orthorhombic V$_4$Mo$_2$MnFe (space group Pmm2) / r2SCAN (remark: doubtful: the cells may be in different spin or electronic states, so their differences needn't come from the stated change) / V/N: 13.0 Å^3/atom
tetragonal Zr$_2$PtCo$_3$Ge$_4$ (space group P$\bar{4}$m2) / HISS / electronic DOS in a window of about ±0.4 eV centered on the Fermi energy: 0.289 states/eV per atom
orthorhombic TiCoGe (space group Pnma) / PBEsol / V/N: 13.4 Å^3/atom
monoclinic In$_2$AlGaN$_2$As$_2$ (space group Pc), (2+2) SL / rSCAN / electronic DOS in a window of about ±0.4 eV centered on the Fermi energy: 0.078 states/eV per atom
monoclinic Rb$_4$ZnCdPbSn (space group Cm) / PBEsol (remark: doubtful: the gap is so narrow that the bands may be inverted) / CBM effective mass: 0.33 m₀
tetragonal Co$_2$PtPdCuSi (space group P$\bar{4}$m2), (4+4) SL / r2SCAN (remark: doubtful: it includes the strain energy of another functional's geometry) / heat of formation: 0.02 eV per atom
Co3Ni3Pt2 (space group Pmmm), 1 + 1 superlattice / LDA / net spin moment: 0.97 Bohr magnetons per atom
cubic TiTaWCo (space group F$\bar{4}$3m) / PBEsol / V/N: 14.7 Å^3/atom